First-principles data

Compound, Case, Theory, Remark, Result
am-InGaZnO₄, "O atom (bonded to 1 In, 1 Ga and 1 Zn; 3.46 Å from the defect) at interstitial H (charge +1; as a hydroxyl; nearest metals Zn at 2.3 Å, Zn at 2.4 Å, Zn at 2.5 Å, In at 2.5 Å and In at 2.7 Å)", r²SCAN, "not checked against measurements; a learned potential made the glass; without the cell's charged background, about 0.2 eV higher per unit of positive charge; with the core hole its sign may differ", initial-state O 1s binding-energy shift (relative to its element's mean in the defect-free film) -0.07 eV; initial-state O 1s binding-energy shift (relative to the same atom without the defect) 0.01 eV
amorphous indium zinc oxide with an atomic In:Zn ratio of 1:1, "O atom (of a hydroxyl; neighbours In at 2.09 Å (which has 5 O), Zn at 2.21 Å (5 O), In at 2.24 Å (6 O); H at 1.005 Å; 1.0 Å from the defect) at interstitial H (charge +1; as a hydroxyl; nearest metals In at 2.5 Å, In at 2.7 Å, In at 2.7 Å, Zn at 2.8 Å and Zn at 2.9 Å)", r²SCAN, "not checked against measurements; a learned potential made the glass; includes a lasting rearrangement of the glass; without the cell's charged background, about 0.2 eV higher per unit of positive charge; with the core hole its sign may differ", initial-state O 1s binding-energy shift (relative to its element's mean in the defect-free film) 0.81 eV; initial-state O 1s binding-energy shift (relative to the same atom without the defect) 1.16 eV
amorphous oxide with a metal composition of In:Ga:Zn = 4:2:3, "O atom (bonded to 4 In; 2.56 Å from the defect) at interstitial H (charge -1; as a hydroxyl; nearest metals Zn at 2.5 Å, In at 2.7 Å, In at 2.7 Å, In at 2.9 Å and Ga at 3.1 Å)", r²SCAN, "not checked against measurements; a learned potential made the glass; it may ionize in a larger cell; metals trap two of the electrons, and in HSE06 such forms are almost never as stable as charge +1; without the cell's charged background, about 0.2 eV higher per unit of positive charge; with the core hole its sign may differ", initial-state O 1s binding-energy shift (relative to its element's mean in the defect-free film) -0.26 eV; initial-state O 1s binding-energy shift (relative to the same atom without the defect) -0.26 eV
amorphous In-Zn oxide (In:Zn = 1:5), "O atom (bonded to 1 In and 3 Zn; 3.87 Å from the defect) at an O vacancy (charge +2; the missing O was bonded to 4 Zn; nearest metals Zn at 1.9 Å, Zn at 2.3 Å, Zn at 2.3 Å, Zn at 2.6 Å and Zn at 3.1 Å)", r²SCAN, "not checked against measurements; a learned potential made the glass; without the cell's charged background, about 0.2 eV higher per unit of positive charge; with the core hole its sign may differ", initial-state O 1s binding-energy shift (relative to its element's mean in the defect-free film) -0.42 eV; initial-state O 1s binding-energy shift (relative to the same atom without the defect) -0.23 eV
amorphous In-Ga-Zn oxide (In:Ga:Zn = 3:1:1), "O atom (bonded to 1 In and 2 Ga; 3.53 Å from the defect) at interstitial H (charge -1; as a hydroxyl; nearest metals Zn at 2.3 Å, Zn at 2.5 Å, In at 2.5 Å, In at 2.8 Å and Ga at 3.0 Å)", r²SCAN, "not checked against measurements; a learned potential made the glass; metals trap two of the electrons, and in HSE06 such forms are almost never as stable as charge +1; includes a lasting rearrangement of the glass; without the cell's charged background, about 0.2 eV higher per unit of positive charge; with the core hole its sign may differ", initial-state O 1s binding-energy shift (relative to its element's mean in the defect-free film) 0.54 eV; initial-state O 1s binding-energy shift (relative to the same atom without the defect) 0.10 eV
amorphous In-Ga-Zn oxide (In:Ga:Zn = 1:1:4), "O atom (bonded to 3 In and 2 Zn; to 3 In and 1 Zn without the defect; 2.72 Å from the defect) at interstitial H (charge -1; as H on metal; nearest metals In at 1.8 Å, Ga at 2.4 Å, Zn at 2.6 Å, Zn at 2.7 Å and Ga at 3.3 Å)", r²SCAN, "not checked against measurements; a learned potential made the glass; usually not the lowest form at this charge; without the cell's charged background, about 0.2 eV higher per unit of positive charge; with the core hole its sign may differ", initial-state O 1s binding-energy shift (relative to its element's mean in the defect-free film) -0.18 eV; initial-state O 1s binding-energy shift (relative to the same atom without the defect) -0.24 eV
amorphous indium gallium oxide with an atomic In:Ga ratio of 2:1, "O atom (bonded to 2 In and 2 Ga; 3.53 Å from the defect) at interstitial H (charge +1; as a hydroxyl; nearest metals Ga at 2.5 Å, Ga at 2.6 Å, Ga at 2.6 Å, In at 2.8 Å and In at 2.9 Å)", r²SCAN, "not checked against measurements; a learned potential made the glass; without the cell's charged background, about 0.2 eV higher per unit of positive charge; with the core hole its sign may differ", initial-state O 1s binding-energy shift (relative to its element's mean in the defect-free film) 0.18 eV; initial-state O 1s binding-energy shift (relative to the same atom without the defect) 0.10 eV
amorphous oxide with a metal composition of In:Ga:Zn = 3:1:2, "O atom (bonded to 3 In; to 3 In and 1 Zn without the defect; 3.44 Å from the defect) at interstitial H (charge -1; as a hydroxyl; nearest metals Zn at 2.4 Å, Zn at 2.4 Å, Zn at 2.5 Å, In at 2.8 Å and In at 2.9 Å)", r²SCAN, "not checked against measurements; a learned potential made the glass; metals trap two of the electrons, and in HSE06 such forms are almost never as stable as charge +1; without the cell's charged background, about 0.2 eV higher per unit of positive charge; with the core hole its sign may differ", initial-state O 1s binding-energy shift (relative to its element's mean in the defect-free film) -0.19 eV; initial-state O 1s binding-energy shift (relative to the same atom without the defect) -0.53 eV
amorphous indium gallium oxide with an atomic In:Ga ratio of 3:1, "O atom (bonded to 3 In and 1 Ga; 3.78 Å from the defect) at an O vacancy holding two H (charge +2; as one H on metal and a hydroxyl; the missing O was bonded to 3 In; nearest metals In at 1.8 Å, In at 2.2 Å, In at 2.3 Å, In at 3.7 Å and In at 3.7 Å)", r²SCAN, "not checked against measurements; a learned potential made the glass; without the cell's charged background, about 0.2 eV higher per unit of positive charge; with the core hole its sign may differ", initial-state O 1s binding-energy shift (relative to its element's mean in the defect-free film) 0.17 eV; initial-state O 1s binding-energy shift (relative to the same atom without the defect) 0.03 eV
amorphous In-Ga-Zn oxide (In:Ga:Zn = 2:1:1), "O atom (bonded to 2 In and 1 Ga; 2.81 Å from the defect) at interstitial H (charge +1; as a hydroxyl; nearest metals Ga at 2.4 Å, In at 2.7 Å, In at 2.8 Å, Ga at 2.9 Å and Zn at 3.0 Å)", r²SCAN, "not checked against measurements; a learned potential made the glass; without the cell's charged background, about 0.2 eV higher per unit of positive charge; with the core hole its sign may differ", initial-state O 1s binding-energy shift (relative to its element's mean in the defect-free film) -0.08 eV; initial-state O 1s binding-energy shift (relative to the same atom without the defect) 0.13 eV
amorphous oxide with a metal composition of In:Ga:Zn = 1:4:1, "O atom (bonded to 1 In and 2 Ga; 2.84 Å from the defect) at an O vacancy (charge 0; the missing O was bonded to 1 In and 2 Ga; nearest metals Ga at 1.6 Å, Ga at 1.7 Å, In at 2.0 Å, Ga at 3.0 Å and Ga at 3.3 Å)", r²SCAN, not checked against measurements; a learned potential made the glass; with the core hole its sign may differ, initial-state O 1s binding-energy shift (relative to its element's mean in the defect-free film) 0.45 eV; initial-state O 1s binding-energy shift (relative to the same atom without the defect) -0.10 eV
amorphous oxide with a metal composition of In:Ga:Zn = 10:1:1, "O atom (of a hydroxyl; neighbours In at 2.24 Å (which has 6 O), In at 2.32 Å (3 O), In at 2.38 Å (6 O); H at 0.984 Å; 0.98 Å from the defect) at interstitial H (charge -1; as a hydroxyl; nearest metals In at 2.4 Å, In at 2.5 Å, In at 2.6 Å, In at 2.9 Å and In at 3.1 Å)", r²SCAN, "not checked against measurements; a learned potential made the glass; it may ionize in a larger cell; metals trap two of the electrons, and in HSE06 such forms are almost never as stable as charge +1; without the cell's charged background, about 0.2 eV higher per unit of positive charge; with the core hole its sign may differ", initial-state O 1s binding-energy shift (relative to its element's mean in the defect-free film) 0.86 eV; initial-state O 1s binding-energy shift (relative to the same atom without the defect) 1.29 eV
amorphous indium gallium oxide with an atomic In:Ga ratio of 1:1, "O atom (bonded to 2 In and 1 Ga; 2.65 Å from the defect) at interstitial H (charge -1; as H on metal; nearest metals Ga at 1.8 Å, In at 2.0 Å, In at 2.7 Å, In at 3.1 Å and In at 3.4 Å)", r²SCAN, "not checked against measurements; a learned potential made the glass; usually not the lowest form at this charge; includes a lasting rearrangement of the glass; without the cell's charged background, about 0.2 eV higher per unit of positive charge; with the core hole its sign may differ", initial-state O 1s binding-energy shift (relative to its element's mean in the defect-free film) 0.04 eV; initial-state O 1s binding-energy shift (relative to the same atom without the defect) 0.15 eV
amorphous Al2O3 on amorphous InGaZn4O7, "model's only O atom bonded to one Al, one Ga and one In in the amorphous InGaZn4O7 in a stack", PBEsol on HSE06 geometries, atoms' shifts narrowly missed their lab check; one small model of the interface, initial-state O 1s binding-energy shift (relative to the mean line inside the amorphous InGaZn4O7) -0.24 eV
am-Ga₂O₃, "O atom (bonded to 3 Ga; 2.99 Å from the defect) at interstitial H (charge +1; as a hydroxyl; nearest metals Ga at 2.4 Å, Ga at 2.5 Å, Ga at 2.8 Å, Ga at 3.3 Å and Ga at 3.3 Å)", r²SCAN, "not checked against measurements; a learned potential made the glass; includes a lasting rearrangement of the glass; without the cell's charged background, about 0.2 eV higher per unit of positive charge; with the core hole its sign may differ", initial-state O 1s binding-energy shift (relative to its element's mean in the defect-free film) 0.70 eV; initial-state O 1s binding-energy shift (relative to the same atom without the defect) 0.45 eV
amorphous indium zinc oxide with an atomic In:Zn ratio of 1:2, "O atom (bonded to 2 In and 2 Zn; 2.95 Å from the defect) at an O vacancy holding one H (charge +1; as H on metal; the missing O was bonded to 3 In and 1 Zn; nearest metals Zn at 2.1 Å, In at 2.1 Å, In at 2.6 Å, In at 3.1 Å and In at 3.2 Å)", r²SCAN, "not checked against measurements; a learned potential made the glass; without the cell's charged background, about 0.2 eV higher per unit of positive charge; with the core hole its sign may differ", initial-state O 1s binding-energy shift (relative to its element's mean in the defect-free film) 0.20 eV; initial-state O 1s binding-energy shift (relative to the same atom without the defect) 0.12 eV